rev-vdW-DF2 predicts that Ti(CH3NCH2)(N(CH3)2)Cl2 adsorbed on Si-terminated C54-TiSi2(111) has a shortest adsorbate-to-substrate Ti–Si bond distance of 2.57 Å, a shortest Ti_ads–Ti_surf distance of 3.06 Å, a shortest adsorbate-to-substrate C–Si bond distance of 1.94 Å, a shortest adsorbate-to-substrate C–Ti bond distance of 2.58 Å, a shortest adsorbate-to-substrate N–Si bond distance of 1.82 Å and a shortest adsorbate-to-substrate Cl–Ti bond distance of 2.62 Å.